Simulation summary

Within HSE06, ZrTiRu<sub>4</sub>Sn<sub>2</sub> (P4/mmm) is found to have a formation energy per atom of -0.85 eV atom⁻¹.